{"formula": "3C-SiC", "sg": "F4̄3m", "case": "silicon vacancy adjacent to an oxygen dopant on a carbon site, 3C polytype, charge +1, spin 3/2, about C3v symmetry, nucleus: C with 4 Si at 1.88 to 1.89 Å, 2.91 Å from the atom with the most spin, mean of 3 alike", "xc": "HSE06", "remark": "a state with opposed spins is lower; not HSE06's ground state", "smallest-magnitude principal value of the ¹³C hyperfine tensor [MHz]": 4.35, "¹³C hyperfine principal value A2 (intermediate in magnitude) [MHz]": 4.39, "largest-magnitude principal value of the ¹³C hyperfine tensor [MHz]": 9.30, "core-polarization contribution to the ¹³C isotropic hyperfine coupling constant [MHz]": -1.58}